| crystal | symmetry | functional | result |
|---|---|---|---|
| Sc2Si5Sb3 | R-3m | r²SCAN+rVV10 | average volume per atom 21.2 Å³/atom |
| ZrZnBi₂O₆ | #7 | r²SCAN+rVV10 | magnetization M 0.00 μB per atom |